Calculated properties

When VMoSSeTe2 (space group P3m1, trigonal) (1:1 superlattice) is calculated with HSE06, the largest local magnetic moment (spin contribution) is 1.167 μB.